{"formula": "ZrO2:(Sc,Mo) in the polar Pca2₁ phase, on 6.25% and 3.12% of cation sites respectively", "case": "zero external stress, single Zr29Sc2MoO64 SQS cell, concerted ferroelectric switching via tetragonal geometry", "xc": "HSE06 on r2SCAN+rVV10 geometries", "remark": "not checked against measurements", "ferroelectric switching barrier [meV per formula unit]": 29.2}
{"formula": "wz-GaN with a cation-site In concentration of 16.7%", "case": "(0001) film, +1% biaxial strain, Ga40In8N48 SQS cell, homogeneous polarization switching via the h-BN-like structure", "xc": "HSE06 on r2SCAN+rVV10 geometries", "remark": "not checked against measurements", "ferroelectric switching barrier [meV per formula unit]": 506.8}
{"formula": "w-ZnO with 8.33% S on the anion sublattice", "case": "no applied stress, Zn48O44S4 supercell, polarization reversed uniformly by way of the layered hexagonal phase", "xc": "LDA", "remark": "not checked against measurements", "ferroelectric switching barrier [meV per formula unit]": 162.5, "end-point energy difference of the switching path (final minus initial) at fixed dopant arrangement [meV per formula unit]": 0.0, "spontaneous polarization P_s (half the switched charge along c) [μC/cm²]": 85.9}
{"formula": "ZrO2:(Sr,Nb) in the polar Pca2₁ phase, on 3.12% and 6.25% of cation sites respectively", "case": "stress-free, single Zr29Nb2SrO64 special quasirandom structure, lowest-barrier path found without constraints for polarization reversal in 32 formula units", "xc": "r2SCAN+rVV10", "remark": "not checked against measurements", "ferroelectric switching barrier [meV per formula unit]": 29.0}
{"formula": "wurtzite AlN co-doped with Sr (25% of cation sites) and Hf (25% of cation sites)", "case": "zero stress, one Al24Sr12Hf12N48 SQS supercell, coherent switching path through the planar layered-hexagonal structure", "xc": "GGA-PBEsol", "remark": "not checked against measurements", "ferroelectric switching barrier [meV per formula unit]": 150.8, "end-point energy difference of the switching path (final minus initial) at fixed dopant arrangement [meV per formula unit]": -5.5, "spontaneous polarization P_s (half the switched charge along c) [μC/cm²]": 97.1}
{"formula": "HfO2:(Mg,Ta) in the polar Pca2₁ phase, on 3.12% and 6.25% of cation sites respectively", "case": "zero external stress, single Hf29Ta2MgO64 SQS cell, concerted ferroelectric switching via tetragonal geometry", "xc": "GGA-PBEsol", "remark": "not checked against measurements", "ferroelectric switching barrier [meV per formula unit]": 75.2, "end-point energy difference of the switching path (final minus initial) at fixed dopant arrangement [meV per formula unit]": -1.5, "spontaneous polarization P_s (half the switched charge along c) [μC/cm²]": 54.3}
{"formula": "wurtzite AlN with Ca on 8.33% of the cation sites and Ti on 8.33% of the cation sites", "case": "(0001) film at -2% biaxial strain, one quasi-random Al40Ca4Ti4N48 cell, uniform polarization reversal through the layered hexagonal structure", "xc": "HSE06 on r2SCAN+rVV10 geometries", "remark": "not checked against measurements", "ferroelectric switching barrier [meV per formula unit]": 520.4}
{"formula": "wurtzite Al0.75Sc0.25N doped with Si (6.25% of cation sites), charge-compensated by cation vacancies (2.08% of cation sites)", "case": "(0001) film, -3% biaxial strain, one Al32Sc12Si3N48 SQS, lowest-barrier unconstrained switching path found, 48 f.u.", "xc": "GGA-PBEsol", "remark": "not checked against measurements", "ferroelectric switching barrier [meV per formula unit]": 67.3}
{"formula": "polar orthorhombic (Pca21) ZrO2 with Tb on 6.25% of the cation sites and compensating vacancies on 1.56% of the O sites", "case": "stress-free, single Zr30Tb2O63 special quasirandom structure, lowest-barrier path found without constraints for polarization reversal in 32 formula units", "xc": "LDA", "remark": "not checked against measurements", "ferroelectric switching barrier [meV per formula unit]": 14.6}
{"formula": "polar orthorhombic HfO2 (space group 29) with a cation-site Sn fraction of 6.25%", "case": "(111) film, 0% biaxial strain, one Hf30Sn2O64 SQS, lowest-barrier unconstrained switching path found, 32 f.u.", "xc": "LDA", "remark": "not checked against measurements", "ferroelectric switching barrier [meV per formula unit]": 54.8}
{"formula": "Hf0.5Zr0.5O2 in the polar orthorhombic Pca2_1 phase", "case": "(101) film, -3% biaxial strain, one Hf16Zr16O64 SQS, lowest-barrier unconstrained switching path found, 32 f.u.", "xc": "r2SCAN+rVV10", "remark": "not checked against measurements; the path passes a structure below both polar states; its saddle is one of uniform reversal", "ferroelectric switching barrier [meV per formula unit]": 22.7}
{"formula": "N-doped Pca2₁ HfO2 with N substituting on 3.12% of the anion sublattice and compensating O vacancies on 1.56% of O sites", "case": "film normal (001), 0% biaxial strain, Hf32O61N2 supercell, collective polarization reversal through the tetragonal phase", "xc": "HSE06 on r2SCAN+rVV10 geometries", "remark": "not checked against measurements", "ferroelectric switching barrier [meV per formula unit]": 71.3}